Q: What does r2SCAN+rVV10//rev-vdW-DF2 give for the reaction CH2CH* → CH2C* + H* on Al-terminated D023-ZrAl3(110) (remark: not checked against measurements)?
A: The reaction energy (each species adsorbed separately) is 0.15 eV.

Q: What does r2SCAN+rVV10//rev-vdW-DF2 give for the reaction Rh(cod)(Cp)* → Rh(Cp)* + cod* on Rh(100) (cod: 1,5-cyclooctadiene) (remark: this method puts whole depositions too far uphill)?
A: The reaction energy (each species adsorbed separately) is -1.91 eV.

Q: What does rev-vdW-DF2 give for *Si2H6 → *SiH3SiH2 + *H on Ir(211) predosed with fluorine to 12.8 atoms nm⁻² (1.09 nm² cell) (remark: not checked against measurements; the layer rearranges into a higher form than its reference, and a lower one may exist; a pose with a barely broken bond is lower; an adsorbed state may be short-lived; it may split as it lands; an adsorbate has partly split)?
A: The reaction energy (each species adsorbed separately) is -1.18 eV.